Computed values

compound & system & functional & remark & Δ$_r$G at 25 °C and gas partial pressures of 1 bar each, with the by-product released as a gas [eV] & Δ$_r$G at 400 °C and gas partial pressures of 1 bar each, with the by-product released as a gas [eV] & Δ$_r$G at 900 °C and gas partial pressures of 1 bar each, with the by-product released as a gas [eV] \\
\hline
porous OSG (SiCOH) with CH3/Si = 2/3 (Si$_{27}$C$_{18}$O$_{45}$H$_{54}$ cell) & reaction Si-CH3 + HF → Si-F + CH4 of one molecule with one Si-CH3 bond, at one 1.84 Å bond picked for a low transition state, with the attacked Si bonded to O at 1.62, O at 1.62, O at 1.63 and C at 1.84 Å, and the leaving C to H at 1.09, H at 1.10, H at 1.10 and Si at 1.84 Å at angles of 110°, 111° and 111° to the bond & r2SCAN+rVV10 & this method missed its lab check on reaction energies; the glass is a bond-switching model & -1.53 & -1.48 & -1.39 \\